| crystal | case | method | remark | result |
|---|---|---|---|---|
| amorphous GaZnO_x (Ga/Zn = 1/5) | Zn atom (bonded to 4 O at 1.91 to 2.01 Å), defect-free, quenched sample 6 | LAK on r2SCAN geometries | such values missed their lab check; a learned potential made the glass | electric quadrupole interaction constant C_Q(⁶⁷Zn) 10.9 MHz |
| amorphous In-Ga-Zn-O (In:Ga:Zn = 2:1:1) | Zn atom (bonded to 4 O at 1.87 to 2.32 Å), defect-free, quenched sample 8 | r2SCAN with semicore states | such values missed their lab check; a learned potential made the glass; the sign means little, as η is near 1 | electric quadrupole interaction constant C_Q(⁶⁷Zn) 38.0 MHz |
| amorphous GaZnO_x (Ga/Zn = 1/1) | Zn atom (bonded to 4 O; 3.43 Å from the defect) at interstitial H (charge -1; as H on metal; nearest metals Zn at 1.6 Å, Zn at 1.7 Å, Ga at 2.8 Å, Ga at 3.3 Å and Zn at 3.4 Å) | r²SCAN | such values missed their lab check; a learned potential made the glass; usually not the lowest form at this charge; includes a lasting rearrangement of the glass; the sign means little, as η is near 1 | electric quadrupole interaction constant C_Q(⁶⁷Zn) -11.6 MHz; EFG tensor asymmetry 0.98 |
| amorphous In-Ga-Zn oxide (In:Ga:Zn = 10:1:1) | Zn atom (bonded to 4 O; 2.88 Å from the defect) at interstitial H (charge -1; as H on metal; nearest metals In at 1.8 Å, In at 2.8 Å, Zn at 2.9 Å, Ga at 3.2 Å and In at 3.2 Å) | LAK on r2SCAN geometries | such values missed their lab check; a learned potential made the glass; usually not the lowest form at this charge; includes a lasting rearrangement of the glass | electric quadrupole interaction constant C_Q(⁶⁷Zn) -27.0 MHz |
| amorphous In-Ga-Zn oxide (In:Ga:Zn = 2:1:2) | Zn atom (bonded to 4 O; 3.40 Å from the defect) at an O vacancy holding one H (charge +1; as H on metal; the missing O was bonded to 2 In and 1 Ga; nearest metals In at 2.0 Å, Ga at 2.0 Å, In at 2.1 Å, Ga at 3.2 Å and Zn at 3.6 Å) | LAK on r2SCAN geometries | such values missed their lab check; a learned potential made the glass; includes a lasting rearrangement of the glass | electric quadrupole interaction constant C_Q(⁶⁷Zn) -20.6 MHz |
| amorphous In-Ga-Zn-O (In:Ga:Zn = 1:1:4) | Zn atom (bonded to 5 O; to 4 O without the defect; 3.79 Å from the defect) at an O vacancy with one H 4.2 Å away (charge -1; as H on metal; the missing O was bonded to 1 In and 3 Zn; the metals nearest to the vacant site are Ga at 1.5 Å, In at 1.8 Å, Zn at 2.5 Å, Zn at 2.6 Å and Zn at 3.3 Å) | HSE06 on r2SCAN geometries | such values missed their lab check; a learned potential made the glass; metals trap two of the electrons, and in HSE06 such forms are almost never as stable as charge +1 | electric quadrupole interaction constant C_Q(⁶⁷Zn) 15.8 MHz |
| amorphous GaZnO_x (Ga/Zn = 1/2) | Zn atom (bonded to 4 O; 2.96 Å from the defect) at an O vacancy with one H 3.9 Å away (charge -1; as H on metal; the missing O was bonded to 1 Ga and 3 Zn; the metals nearest to the vacant site are Zn at 1.5 Å, Zn at 1.6 Å, Zn at 1.8 Å, Zn at 2.0 Å and Zn at 3.3 Å) | LAK on r2SCAN geometries | such values missed their lab check; a learned potential made the glass; metals trap two of the electrons, and in HSE06 such forms are almost never as stable as charge +1 | electric quadrupole interaction constant C_Q(⁶⁷Zn) 20.8 MHz |
| amorphous In-Zn oxide (In:Zn = 1:5) | Zn atom (bonded to 4 O; 3.66 Å from the defect) at an O vacancy (charge +2; the missing O was bonded to 2 In and 2 Zn; nearest metals In at 2.4 Å, In at 2.5 Å, Zn at 2.6 Å, Zn at 2.6 Å and Zn at 3.4 Å) | LAK on r2SCAN geometries | such values missed their lab check; a learned potential made the glass | electric quadrupole interaction constant C_Q(⁶⁷Zn) 14.9 MHz |
| amorphous InZnO_x (In/Zn = 1/3) | Zn atom (bonded to 4 O; 3.46 Å from the defect) at an O vacancy holding two H (charge 0; as two H on metals; the missing O was bonded to 1 In and 3 Zn; nearest metals In at 2.0 Å, Zn at 2.1 Å, Zn at 2.1 Å, Zn at 2.3 Å and In at 3.3 Å) | LAK on r2SCAN geometries | such values missed their lab check; a learned potential made the glass | electric quadrupole interaction constant C_Q(⁶⁷Zn) 14.5 MHz |
| amorphous In-Ga-Zn-O (In:Ga:Zn = 5:1:6) | Zn atom (bonded to 4 O; 3.65 Å from the defect) at an O vacancy with one H 2.7 Å away (charge -1; as H on metal; the missing O was bonded to 1 In, 1 Ga and 1 Zn; the metals nearest to the vacant site are Ga at 1.6 Å, Zn at 1.7 Å, In at 2.3 Å, Zn at 3.2 Å and Zn at 3.7 Å) | HSE06 on r2SCAN geometries | such values missed their lab check; a learned potential made the glass; it may ionize in a larger cell; metals trap two of the electrons, and in HSE06 such forms are almost never as stable as charge +1 | electric quadrupole interaction constant C_Q(⁶⁷Zn) -17.0 MHz |
| amorphous In-Zn oxide (In:Zn = 5:1) | Zn atom (bonded to 4 O; 3.04 Å from the defect) at an O vacancy (charge 0; the missing O was bonded to 3 In; nearest metals In at 1.8 Å, In at 1.9 Å, In at 2.4 Å, Zn at 3.0 Å and In at 3.8 Å) | HSE06 on r2SCAN geometries | such values missed their lab check; a learned potential made the glass | electric quadrupole interaction constant C_Q(⁶⁷Zn) -21.4 MHz |
| amorphous In-Ga-Zn oxide (In:Ga:Zn = 1:3:6) | Zn atom (bonded to 4 O; 3.76 Å from the defect) at two interstitial H from a split H2 (charge 0; as one H on metal and a hydroxyl; the metals nearest to either H are Zn at 1.7 Å, Zn at 1.8 Å, Ga at 2.3 Å, Zn at 2.5 Å and In at 2.7 Å) | r²SCAN | such values missed their lab check; a learned potential made the glass | electric quadrupole interaction constant C_Q(⁶⁷Zn) -18.1 MHz; EFG tensor asymmetry 0.75 |
| amorphous In-Ga-Zn-O (In:Ga:Zn = 1:4:1) | Zn atom (bonded to 4 O; 2.21 Å from the defect) at an O vacancy holding one H (charge +1; as H on metal; the missing O was bonded to 1 In, 1 Ga and 1 Zn; nearest metals Ga at 1.9 Å, In at 2.1 Å, Zn at 2.2 Å, Ga at 3.5 Å and Zn at 3.6 Å) | HSE06 on r2SCAN geometries | such values missed their lab check; a learned potential made the glass | electric quadrupole interaction constant C_Q(⁶⁷Zn) 27.6 MHz |
| amorphous In-Ga-Zn oxide (In:Ga:Zn = 2:1:3) | Zn atom (bonded to 4 O; 3.55 Å from the defect) at an O vacancy holding one H (charge +1; as H on metal; the missing O was bonded to 3 In; nearest metals In at 2.1 Å, In at 2.2 Å, In at 2.6 Å, Ga at 2.7 Å and Ga at 3.2 Å) | LAK on r2SCAN geometries | such values missed their lab check; a learned potential made the glass | electric quadrupole interaction constant C_Q(⁶⁷Zn) 27.4 MHz |
| amorphous In-Ga-Zn-O (In:Ga:Zn = 1:3:2) | Zn atom (bonded to 4 O; 3.68 Å from the defect) at interstitial H (charge -1; as H on metal; nearest metals Ga at 1.6 Å, Zn at 2.3 Å, Zn at 2.4 Å, Ga at 2.7 Å and Zn at 3.1 Å) | HSE06 on r2SCAN geometries | such values missed their lab check; a learned potential made the glass; usually not the lowest form at this charge | electric quadrupole interaction constant C_Q(⁶⁷Zn) 27.6 MHz |
| amorphous InZnO_x (In/Zn = 1/1) | Zn atom (bonded to 4 O at 1.89 to 2.04 Å), defect-free, quenched sample 7 | LAK on r2SCAN geometries | such values missed their lab check; a learned potential made the glass | electric quadrupole interaction constant C_Q(⁶⁷Zn) 19.6 MHz |